Computed values

Compound	System	Theory	Calculated smallest direct gap [eV]
monoclinic sodium hydroxide (010) surface	slab thickness = 8.4 Å	DFT (LDA)	2.700